SiC in R3m by GGA-PBEsol => calculated VBM–CBM gap 1.45 eV; vs experimental value: SiC (4H, P63mc): band gap 3.26 eV (indirect)
LiBaAs in P-6m2, -2.4% isotropic strain within the (0001) plane by HSE06 hybrid DFT => calculated VBM–CBM gap 1.15 eV